Simulation summary

With r2SCAN+SOC, we obtain for Zr6CN (P-31c) a DOS within ~0.4 eV of E_F of 0.816 states/eV per atom.
Calculations on AlZr3Se (Cmcm) with r2SCAN+SOC yield a calculated bandgap of 0.0 eV.
With PBEsol, we obtain for Cs2AgAuCl2Br4 (I4/mmm) a calculated bandgap of 0.5 eV.
With LDA, we obtain for a neutral P monovacancy (next to 1 Al, 2 Ga and 1 In) in AlGaInP3 (P21) (24-atom cell, from the pure elements) (remark: doubtful: it includes the strain energy of another functional's geometry) a formation energy of 3.2 eV.
With HISS, we obtain for the (10-10) surface of NbCoP (P-62m) (15.6 Å film) a calculated bandgap of 0.0 eV.
With evGW@r2SCAN, we obtain for a neutral Ba-on-Cd antisite in CdBa2H6 (I4/mmm) (36-atom cell) a calculated maximum gap around the Fermi energy of 2.737 eV and a calculated E_gap (HOMO-LUMO) of 2.737 eV.
Calculations on Ba2TlNbO6 (R-3) with r2SCAN yield a unit cell dimension a of 5.970 Å and a unit cell dimension c of 14.54 Å.
With PBEsol, we obtain for FeSrBa2O6 (I4/m) (remark: without LO-TO splitting) an ω_max(Γ) of 706 cm^-1.